compound & symmetry & theory & result \\
\hline
C$_{6}$H$_{3}$F$_{3}$ & C2/c & r2SCAN+rVV10 & average partial charge on carbon by Bader partitioning 0.29 e; average partial charge on hydrogen by Bader partitioning 0.10 e; average partial charge on fluorine by Bader partitioning -0.68 e \\
Cr$_{2}$TiO$_{5}$ & Cmcm & r2SCAN+U & average partial charge on chromium by Bader partitioning 1.89 e; average partial charge on titanium by Bader partitioning 2.36 e; average partial charge on oxygen by Bader partitioning -1.23 e \\
NaLaZnTe3 & Cmcm & r2SCAN+rVV10 & average partial charge on sodium by Bader partitioning 0.87 e; average partial charge on lanthanum by Bader partitioning 1.73 e; average partial charge on zinc by Bader partitioning 0.48 e; average partial charge on tellurium by Bader partitioning -1.03 e \\
Hf$_{3}$MoMn$_{8}$ & P1 & r2SCAN & average partial charge on hafnium by Bader partitioning 1.27 e; average partial charge on molybdenum by Bader partitioning -0.28 e; average partial charge on manganese by Bader partitioning -0.44 e \\